Computed values

Q: What does HSE06 on r2SCAN geometries give for a Ga atom (neighbours O at 1.84, 1.85 and 1.87 Å; H at 1.69 Å; nearest metal Ga at 2.97 Å; 1.69 Å from the defect) at interstitial H (charge -1; as H on metal; nearest metals Ga at 1.7 Å, Zn at 1.7 Å, Ga at 3.0 Å, In at 3.3 Å and Ga at 3.4 Å) in amorphous InGaZnO4 (remark: such values missed their lab check; a learned potential made the glass; the structure isn't a minimum in HSE06; usually not the lowest form at this charge)?
A: The quadrupole coupling C_Q of ⁷¹Ga is 11.9 MHz and the field-gradient asymmetry η is 0.31.